Calculated properties

Calculations on CaSbAsO6 (No. 149) with PET-OMAD-S+D3(BJ) (machine-learned potential) (remark: without LO-TO splitting) yield a highest optical phonon frequency at Γ of 687 cm^-1. Calculations on SnSi3Ge4 (No. 160) with GGA-PBEsol yield a density of states N(E) averaged over approximately E_F ± 0.2 eV of 0.078 states/eV per atom. Calculations on TaTiWMo (No. 99) with SCAN+rVV10 yield a density of states N(E) averaged over approximately E_F ± 0.2 eV of 1.178 states/eV per atom and an average Fermi velocity of 4.732 10⁵ m/s. Calculations on ZnAl2Se2S2 (No. 3) with GGA-PBEsol yield a formation energy from the elements of -0.90 eV per atom. Calculations on Cs2K2Mg4SbAs3 (I4mm) (+1.5% biaxial strain in the (001) plane, other dimensions held) with optB88-vdW yield a ΔE vs. the undeformed cell of 2.672 meV per atom and a ⟨σ_∥⟩ (tension positive) of 0.925 GPa. With r²SCAN, we obtain for Si2CGe (No. 115) (-1% uniaxial deformation along [100]) a lattice parameter c of 9.969 Å, a mass density of 3.898 g/cm³, a mean NN distance of 2.104 Å, a smallest first-neighbour distance of germanium of 2.285 Å, a longest Ge bond length in the first coordination shell of 2.302 Å and a mean transverse strain ε_trans of 0.219 %. With HSE, we obtain for LaPdZnGe2 (No. 119) a formation energy from the elements of -0.84 eV per atom. Calculations on η-AuSn4 (No. 68) (+1.6% biaxial strain parallel to (010), zero out-of-plane strain) with r²SCAN yield a density of states N(E) averaged over approximately E_F ± 0.2 eV of 0.428 states/eV per atom, a ΔE vs. the undeformed cell of 5.582 meV per atom and a ⟨σ_∥⟩ (tension positive) of 1.967 GPa. Calculations on AlB2AsPSb (No. 8) with GGA-PBEsol yield a volume of 17.3 Å^3/atom. Calculations on Mg6TiO8 (No. 225) with GGA-PBEsol yield a lowest optical phonon frequency at Γ (imaginary shown as negative) of 191.9 cm^-1, an average high-frequency dielectric constant of 3.518, an orientationally averaged refractive index in the long-wavelength limit of 1.876 and an optical anisotropy Δn (n_e − n_o) of 0.000. With r²SCAN, we obtain for AuIn2 (No. 123) an e-ph resistivity at 300 K (I ∥ c) of 20.15 uOhm cm, an electron-phonon coupling strength λ of 0.750 and an electron mean free path at 300 K of 6.680 nm. When AuIn2 (Fm-3m) is measured, the resistivity is 6.3 μΩ cm (273 K). With HSE, we obtain for Ba2HfPdO6 (Fm-3m) a theoretical minimum direct energy gap of 2.892 eV. With GGA-PBEsol, we obtain for Nb2TiAlC2 (No. 186) (remark: without LO-TO splitting) a highest optical phonon frequency at Γ of 656 cm^-1. With GGA-PBEsol, we obtain for GaScAl2N4 (No. 8) a total (electronic + ionic) dielectric constant of 32.3. Calculations on Cs5F4Cl (No. 12) with r²SCAN yield a theoretical band gap of 5.80 eV. Calculations on K2TlInCl8 (No. 82) (3 GPa) with GGA-PBEsol yield a volume of 25.9 Å^3/atom. With TASK, we obtain for Cd2PbSiPAs3 (No. 1) a theoretical band gap of 0.61 eV. Calculations on ZrTa2C (No. 65) with r²SCAN yield a formation energy from the elements of -0.51 eV per atom. With optPBE-vdW, we obtain for SiSbSe3 (No. 148) a volume of 27.8 Å^3/atom. Calculations on cadmium indium sulfide (CdIn2S4) (No. 121) (fixed CdIn2Se4 cell) with r²SCAN yield a lowest optical phonon frequency at Γ (imaginary shown as negative) of 68.66 cm^-1, an average high-frequency dielectric constant of 5.160 and an orientationally averaged refractive index in the long-wavelength limit of 2.272. In the lab, unstrained CdIn2S4 (Fd-3m) shows an electronic permittivity of 6.5 and a refractive index of 2.55. With evGW0@r2SCAN, we obtain for Na2CdCl4 (No. 65) a theoretical band gap of 6.94 eV. Calculations on Ge2S2SeTe (P3m1) (on the lattice of Sn2S2SeTe) with r2SCAN+rVV10 yield a lowest optical phonon frequency at Γ (imaginary shown as negative) of 17.09 cm^-1. Calculations on Sc2WB6 (No. 191) with r²SCAN yield an elastic stiffness coefficient c33 of 409.5 GPa, an elastic stiffness coefficient c44 of 243.2 GPa, a polycrystalline Poisson's ratio ν (Hill average) of 0.135, a longitudinal sound speed in the polycrystalline material of 9.140 km s⁻¹, a S-wave velocity of the polycrystalline material of 5.938 km s⁻¹ and a θ_D^el of 921.5 K. With r²SCAN, we obtain for SrSnSeO6 (No. 149) (fixed SrSnTeO6 cell) a total (electronic + ionic) dielectric constant of 11.1.